Within HSE, a Sr(Hf)-Zr(Hf) pair in monoclinic HfO₂ (P2₁/c, No. 14) (remark: the host may rearrange around Sr_Hf–Zr_Hf(+1); the host may rearrange around Sr_Hf(+1)) is found to have a binding energy (positive if they attract) (Sr_Hf(+1) + Zr_Hf(0) → Sr_Hf–Zr_Hf(+1)) of -0.32 eV.